Calculated properties

We ran r2SCAN with semicore states on a Zn atom (bonded to 4 O at 1.89 to 2.14 Å) in low-density a-InGaZnO4 (ρ = 4.75 g/cm³) (defect-free, quenched sample 8) (remark: such values missed their lab check; a learned potential made the glass) and found that its quadrupole coupling C_Q of ⁶⁷Zn is 31.8 MHz.